{"compound": "β-Si3N4(0001) with 6.0 NH2 and 6.0 NH per nm²", "system": "reaction N-AlMe(OiPr)* + NH3 → N-Al(NH2)(OiPr)* + CH4 (co-reactant's ligand exchange; following N-H* + AlMe2(OiPr) → N-AlMe(OiPr)* + CH4; the grafted Al is bonded to one N and two NH2 of the surface), 1.50 nm² cell", "method": "transition-state theory on rev-vdW-DF2//r2SCAN+rVV10", "remark": "r2SCAN+rVV10 missed its lab check on barriers; a lower path may exist", "log10 r (r in s⁻¹ per free site), from the gas phase at 1 Torr and 100 °C": -6.5, "log10 r (r in s⁻¹ per free site), from the gas phase at 1 Torr and 200 °C": -4.5, "log10 r (r in s⁻¹ per free site), from the gas phase at 1 Torr and 300 °C": -3.1, "log10 r (r in s⁻¹ per free site), from the gas phase at 1 Torr and 400 °C": -2.1, "log10(k/s⁻¹) from the adsorbed state at 100 °C": -0.8, "log10(k/s⁻¹) from the adsorbed state at 200 °C": 2.0}
{"compound": "HfCl₂(NH₂)⁻ + NH₂ channel of dissociative attachment to HfCl₂(NH₂)₂ in the gas phase", "method": "B2GP-PLYP-D3(BJ)//ωB97X-D3(BJ)", "remark": "not checked against measurements", "thermodynamic threshold (T = 0 K) [eV]": 3.65}
{"compound": "reaction Al(Me-amd)(CH3)2* → Al(Me-amd)(CH3)* + CH3* on Cu(111)", "system": "Me-amd: N,N'-dimethylacetamidinate", "method": "harmonic transition-state theory on RPBE//rev-vdW-DF2", "remark": "the reactant is unbound in this method, so this means little", "log10(kf/s⁻¹) at 200 °C": 9.7, "log10(kf/s⁻¹) at 300 °C": 10.4, "log10(kf/s⁻¹) at 400 °C": 10.8}
{"compound": "P42/nmc tetragonal ZrO₂, Y on 6.25% of cation sites, compensating O vacancies on 1.56% of O sites", "system": "clamped to the polar phase's (111) plane at +2% biaxial strain, in its own lowest orientation, one quasi-random Zr30Y2O63 cell", "method": "r2SCAN meta-GGA", "remark": "not checked against measurements; the tetragonal cell is distorted, and is tetragonal only on average", "shortest lattice parameter of the pseudocubic cell [Å]": 5.143, "intermediate axis length of the pseudocubic unit cell [Å]": 5.147, "longest pseudocubic axis [Å]": 5.267}
{"compound": "vacancy-compensated Ca-doped HfO₂ in the antipolar Pbca structure, 3.12% Ca on cation sites, 1.56% V_O on O sites", "system": "stress-free, one quasi-random Hf31CaO63 cell", "method": "r2SCAN+rVV10", "effective coordination number of Ca": 6.0, "average first-shell bond length of Ca [Å]": 2.299, "effective coordination number of Hf": 6.7, "average first-shell bond length of Hf [Å]": 2.130, "effective coordination number of O": 3.4, "average first-shell bond length of O [Å]": 2.131}
{"compound": "WCl5 adsorbed on fluorinated monoclinic HfO2(001), with 7.6 bridging F per nm²", "system": "coverage 0.95 per nm², intact", "method": "RPBE-D3//r2SCAN+rVV10", "remark": "not checked against measurements; one of several forms of this termination; the surface is metastable, as it has a lower form", "binding energy to the surface (negative if bound) [eV]": -1.03}
{"compound": "single gas-phase pair of neutral Ca and Mn atoms", "system": "lowest electronic state found, relative to the separate atoms", "method": "scalar-relativistic LDA", "remark": "not checked against measurements", "pair potential V(r) at r = 0.2 Å [eV]": 9459.1, "pair potential V(r) at r = 0.25 Å [eV]": 5899.4, "pair potential V(r) at r = 0.3 Å [eV]": 3823.6, "pair potential V(r) at r = 0.35 Å [eV]": 2558.2, "pair potential V(r) at r = 0.4 Å [eV]": 1776.9, "pair potential V(r) at r = 0.45 Å [eV]": 1281.9}
{"compound": "gas-phase reaction BiH2(NEtMe) → BiH + HNEtMe", "method": "transition-state theory on PBE0-D3(BJ)", "remark": "not checked against measurements; the products need a change of spin", "log10[k∞(200 °C)/s⁻¹]": -1.1, "log10[k∞(300 °C)/s⁻¹]": 1.4, "log10[k∞(400 °C)/s⁻¹]": 3.2}